DFT results

## tetragonal BaLaCuO4 (I4mm)
WC results
heat of formation: -2.45 eV atom⁻¹

## trigonal CsK2Br3 (P-3m1)
PBEsol results
volume: 38.7 Å³ per atom

## WTiSiN (Pmm2)
HSE06 results
calculated band gap: 0.00 eV

## tetragonal LaYNb4Ru6 (I4/mmm)
MACE-MPA-0 (machine-learned potential) results
bulk elastic modulus: 150 GPa